Calculated properties

r2SCAN+rVV10 predicts that the (130) surface of orthorhombic Ba3Sb4 (Fdd2) (Sb-terminated, with Sb and 3 Ba beneath) has a position of filled surface states above the valence band edge of 0.33 eV and an azimuthally averaged tensile surface stress of 0.5 N/m.
r2SCAN gives the (0001) surface of trigonal Co2GaGe2 (P-3m1) (Ge-terminated, with Co beneath) an outward displacement of the outermost Ge atoms relative to the slab centre of 0.00 Å.
r2SCAN+U gives the (10-14) surface of rhombohedral La2CoMnO6 (lanthanum cobalt manganese oxide) (R-3) (O-terminated, with O and La2CoMnO2 beneath) a site-projected magnetic moment of the outermost Mn atoms of 2.67 μ_B and a site-projected magnetic moment of the outermost Co atoms of 2.46 μ_B.
r2SCAN with HSE06 band edges gives interstitial Ca in CaWO4 (I41/a) (remark: further charges may be stable) a 0–0 transition energy for hole capture starting from charge state +1 of 3.87 eV, a dFC (hole capture, initial charge state +1) of 0.92 eV, a photoluminescence peak energy for radiative recombination of a valence-band hole with the defect in charge state +1 of 2.95 eV and a photoluminescence linewidth at 300 K for recombination of a valence-band hole with the defect in charge state +1 of 0.67 eV.
r2SCAN predicts that the (120) surface of triclinic KLi3PbO4 (P-1) (Li-terminated, with Li, Li and 3 O beneath) has a theoretical surface band gap of 1.06 eV.
DD-RSH-CAM predicts that Sc substituting for C in 4H-carborundum (2b site (1/3, 2/3, 0.44)) (remark: further charges may be stable) has an acceptor ionization energy (0/-1) of 3.05 eV and a (0/-1) acceptor level below the conduction band of 0.30 eV. When SiC (6H, P63mc) is measured, the defect level above the valence band is 0.55 eV (for Sc, acceptor, thermal ionisation energy, one of two values, Hall or admittance spectroscopy). When SiC (phase not stated) is measured, the defect level above the valence band is 0.5 eV (for Sc, acceptor, thermal activation energy at low concentration).
r2SCAN with HSE06 band edges gives antisite Si on the Zr sublattice in monoclinic ZrSi2O6 (C2/c) (remark: further charges may be stable) a no. of unpaired e⁻ (charge +1) of 1 and a no. of unpaired e⁻ (charge 0) of 0.00.
r2SCAN+rVV10 with HSE06 band edges predicts that F substituting for S in bismuthinite (bismuth sulphide) (Pnma) (4c site (0.21, 0.25, 0.31), most favorable growth conditions for this defect) (remark: further charges may be stable) has an E_form (EF at midgap) of 0.00 eV.
r2SCAN with HSE06 band edges predicts that a H interstitial defect in monoclinic YAl7N8 (Cm) has a (+1/-1) transition level above the valence band of 3.07 eV and a (+1/-1) transition level below the conduction band of 1.46 eV.
r2SCAN with HSE06 band edges predicts that Hf vacancy in Ba2Hf3O8 (C2/m) (site 4h at 0 0.26 0.5) (remark: further charges may be stable) has a (+3/+2) triple donor level above the valence band of 0.85 eV, a (+3/+2) triple donor level below the conduction band of 4.86 eV, a (+2/+1) double donor level above the valence band of 0.89 eV, a (+2/+1) double donor level below the conduction band of 4.81 eV, a (+1/0) donor level above the valence band of 1.49 eV and a donor ionization energy (+1/0) of 4.21 eV.
HSE06 gives the (1-10) surface of triclinic BaBi6O4(PO4)4 (P-1) (Bi-terminated, with O beneath, from the bulk band edges) an ionisation energy of 7.11 eV.
HSE06 predicts that the (100) surface of tetragonal ZrP2S6 (P4_2/m) (P-terminated, with 2 S beneath, from the bulk band edges) has an electron affinity (EA) of 4.17 eV.
r2SCAN+rVV10 with HSE06 band edges predicts that the As self-interstitial in chalcopyrite-ordered GaSb0.5As0.5 (remark: further charges may be stable) has a 0–0 transition energy for hole capture starting from charge state 0 of 0.60 eV and a dFC (hole capture, initial charge state 0) of 0.61 eV.
HSE06 predicts that the (110) surface of monoclinic Cu(NH3)2Br (C2/c) (terminated by 2 H, with Br beneath, from the bulk band edges) has an ionisation energy of 5.37 eV.
r2SCAN with HSE06 band edges predicts that S vacancy in Cu2ZnGeSe2S2 (Pmn21) (site 2a at 0 0.34 0.11, in the growth that favours it most) (remark: further charges may be stable) has an E_form (EF at midgap) of 1.69 eV.
HSE06 gives the (101) surface of monoclinic In3AsP2 (Cc) (In3AsP2-terminated, with In3AsP2 beneath, from the bulk band edges) an ionisation energy of 5.44 eV.